Calculated properties

amorphous SiO<sub>2</sub> surface with an OH density of 4.1 nm⁻², reaction O-[C4H12NSi]* + WF6 → O-WF5* + [C4H12NSi]F at a full inhibitor layer of bis(dimethylamino)dimethylsilane (bound by SiMe2(NMe2)2 + H* → SiC4H12N* + C2H7N; 2.1 per nm²), less one molecule per cell,, lateral cell area: 1.45 nm² / r2SCAN+rVV10 (remark: one patch of a glass that a learned potential made; the reference layer relaxed to a lower form; the slab has a lower form) / interatomic distance between the reacting silicon and fluorine atoms at the transition state 1.89 Å / interatomic distance between the reacting tungsten and oxygen atoms at the transition state 2.12 Å / interatomic distance between the reacting silicon and oxygen atoms at the transition state 2.11 Å / interatomic distance between the reacting tungsten and fluorine atoms at the transition state 2.03 Å
amorphous Al<sub>2</sub>O<sub>3</sub> surface with an OH density of 7.2 nm⁻², reaction O-[C4H12NSi]* + WF6 → O-WF5* + [C4H12NSi]F at a full inhibitor layer of bis(dimethylamino)dimethylsilane (bound by SiMe2(NMe2)2 + H* → SiC4H12N* + C2H7N; 1.8 per nm²), less one molecule per cell,, lateral cell area: 1.11 nm² / r2SCAN+rVV10 (remark: an unconfirmed saddle; one patch of a glass that a learned potential made; other bonds change too; the slab has a lower form) / interatomic distance between the reacting silicon and fluorine atoms at the transition state 1.83 Å / interatomic distance between the reacting tungsten and oxygen atoms at the transition state 1.88 Å / interatomic distance between the reacting silicon and oxygen atoms at the transition state 1.79 Å / interatomic distance between the reacting tungsten and fluorine atoms at the transition state 2.17 Å